Computed values

DFT (PBEsol) run on EuFe2As2 (space group I4/mmm), (101) surface, 11.0 Å film finished: net magnetization = 1.65 μB/atom
r2SCAN meta-GGA run on monoclinic InSc2Y2N5(100) surface (space group C2/m), 4.8 Å thick layer (remark: doubtful: it includes the strain energy of another functional's geometry) finished: surface energy = 3.23 J m⁻²
DFT (PBE) run on HfSTe, substitutional vanadium on the hafnium site in a sheet, biaxial strain ε∥ = +2%, V doping level 8.33% finished: WF = 5.07 eV
optB86b-vdW run on marcasite-type FeSe2 (space group Pnnm), neutral Cu interstitial, 24-atom cell (remark: doubtful) finished: cell spin magnetic moment = 0.474 μ_B, maximum spin magnetic moment on a single atom = 0.066 μ_B
r2SCAN meta-GGA run on fergusonite NbYO4 (space group C2/c), Ti_Nb, 1 in every 4 substituted finished: cell spin magnetic moment = 0.998 μ_B, maximum spin magnetic moment on a single atom = 0.208 μ_B
DFT (PBE) run on monoclinic Ta2YLaO8 (space group C2) finished: lattice parameter a = 7.165 Å, b-axis lattice constant = 11.32 Å, unit-cell parameter c = 5.148 Å
r2SCAN meta-GGA run on trigonal ordered MoS1.75Se0.25 (space group P3m1), V_Mo^{0} (site 3 of 4), vs. pure elements, 48 atoms/cell (remark: doubtful: it includes the strain energy of another functional's geometry) finished: formation energy = 5.93 eV
PBEsol+D3(BJ) run on rock-salt MgO, N_O, 1 in every 16 substituted (remark: doubtful: it includes the strain energy of another functional's geometry) finished: substitution energy E_sub = 5.89 eV
r2SCAN meta-GGA run on Zr4CN3 (space group C2/m), S substituting for N (site 2 of 2), 16.7% S finished: lattice parameter a = 12.60 Å, b-axis lattice constant = 3.273 Å, unit-cell parameter c = 5.655 Å, mean distance between the dopant and its 6 nearest neighbours = 2.485 Å, ΔV/V (per-atom volumes) = 5.754 %
PW91 run on cubic Cu(111) surface (space group Fm-3m), 10.3 Å thick layer finished: calculated bandgap = 0.00 eV [experiment: bulk Cu (Fm-3m): band gap = 0 eV (a metal, no gap)]
r2SCAN meta-GGA run on orthorhombic ReMoWTiS8 (space group Pmm2) (remark: doubtful: it includes the strain energy of another functional's geometry) finished: mixing energy relative to W2MoReS8 and Ti2MoReS8 in the Pmm2 structure = -64.92 meV/atom
DFT-LDA run on TiMoSi4 (space group F222), (110) surface, 6.0 Å film finished: mean density of states in a window of roughly ±0.2 eV centred on EF = 0.622 states/eV per atom
HSE06 hybrid DFT run on Al4GaN5 (space group R-3m) finished: calculated largest energy gap near the Fermi level = 4.646 eV, calculated gap between the highest occupied and lowest unoccupied levels = 4.646 eV
PBE+D3(BJ) run on 4H-SnSe2 (space group P6_3mc), Nb_Sn, biaxial ε∥ = -3% on (0001), doping level 1/8 finished: lattice parameter a = 3.724 Å, unit-cell parameter c = 12.23 Å, mean distance between the dopant and its 6 nearest neighbours = 2.611 Å, ΔV/V (per-atom volumes) = -0.837 %
DFT (PBEsol) run on hexagonal GaBe3 (space group P-6m2) finished: unit-cell parameter c = 8.447 Å
PBE+D3(BJ) run on PtS2 (space group P-3m1), sheet, 3 layers finished: electron affinity (EA) = 4.81 eV
DFT (PBE) run on rhombohedral Mg(11-20) surface (space group R-3m), 9.6 Å thick layer finished: surface energy = 0.74 J m⁻² [experiment: Mg (P63/mmc): mean surface energy = 0.79 J/m²]
DFT (PBEsol) run on C54-TiSi2(010) surface, 6.1 Å thick layer finished: surface energy = 2.13 J m⁻²
DFT-LDA run on monoclinic Sn4Ni3 (space group C2/m) (remark: doubtful: it includes the strain energy of another functional's geometry) finished: formation energy from the elements = -0.12 eV/atom [experiment: formation enthalpy = -168 kJ/mol (298 K)]
r2SCAN meta-GGA run on hexagonal NiRbCl3 (space group P6_3/mmc), V_Ni^{0}, supercell size: 30 atoms (remark: not the ground state) finished: mean radial shift ⟨Δr⟩ of the defect's first neighbours (negative if inward) = 0.166 Å, largest displacement of a host atom = 0.234 Å
DFT (PBE) run on hexagonal Co6ZrGe6(10-11) surface (space group P6/mmm), 11.5 Å thick layer finished: surface energy = 1.48 J m⁻²
DFT (PBE) run on tetragonal Nb4CN4 (space group I4/m) finished: formation energy from the elements = -0.88 eV/atom
r2SCAN meta-GGA run on zinc-blende InSb (space group F-43m), neutral Li interstitial, 32-atom cell, Sb-rich (remark: doubtful) finished: formation energy = -0.50 eV
revPBE+D3(BJ) run on rhombohedral ZnMgSi2O6 (space group R3), F_i^{0}, supercell size: 40 atoms finished: calculated largest energy gap near the Fermi level = 1.965 eV, calculated gap between the highest occupied and lowest unoccupied levels = 1.684 eV